formula	case	functional	remark	initial-state Ga 1s core-level shift (CLS) from the mean Ga binding energy in the defect-free film [eV]	initial-state contribution to the Ga 1s binding energy shift, referenced to the same atom with no defect present [eV]
melt-quenched amorphous InGaZnO4 (quench rate 270 K/ps)	Ga atom (bonded to 5 O; 3.58 Å from the defect) at an O vacancy holding two H (charge +2; as one H on metal and a hydroxyl; the missing O was bonded to 2 In and 2 Zn; nearest metals Zn at 1.7 Å, Zn at 1.9 Å, In at 2.9 Å, In at 3.4 Å and Ga at 3.5 Å)	r²SCAN	not checked against measurements; a learned potential made the glass; includes a lasting rearrangement of the glass; without the cell's charged background, about 0.2 eV higher per unit of positive charge; with the core hole its sign may differ	-0.25	0.02